Computed values

otherwise hydrogen-covered silicon (110) face, band of the bend of SiH bonded to three Si (the lower in wavenumber of 2 such; one mode per cell) at the reacting site before the step SiH3CH3(g) → SiH2CH3* + H* (at two bonded surface atoms (bare Si and bare Si)), cell area 1.3 nm²
functional: r2SCAN+rVV10
band position (harmonic approximation): 588 cm^-1
vibrational wavenumber in the harmonic approximation with hydrogen exchanged for deuterium: 431 cm^-1